Simulation summary

With DFT (r2SCAN), we obtain for Ba4SrAu2O8 (space group I4/mmm, tetragonal) a magnetization M of 0.0 μB per atom.